Simulation summary

Within LAK on r2SCAN geometries, an O atom (bonded to 2 Ga and 2 Zn; 2.38 Å from the defect) at an O vacancy holding two H (charge 0; as two H on metals; the missing O was bonded to 2 In and 2 Zn; nearest metals Zn at 1.8 Å, Zn at 2.0 Å, In at 2.2 Å, Ga at 3.4 Å and Ga at 3.5 Å) in amorphous InGaZnO4 cooled from the melt at 270 K/ps (remark: such values missed their lab check; a learned potential made the glass; includes a lasting rearrangement of the glass) is found to have a ¹⁷O QCC (C_Q) of 3.77 MHz.